Computed values

rutile-type ZrO2 (P42/mnm) was studied in r²SCAN, where its total-energy difference E − E_P3121 equals -340.1 meV/atom. Within non-SCC DFTB (tight binding), alpha-quartz silicon dioxide is found to have a total-energy difference E − E_P3121 of 0.00 meV/atom.